- SbAlF6 (space group R-3): HISS (remark: without LO-TO splitting) highest zone-center phonon frequency 632 cm-1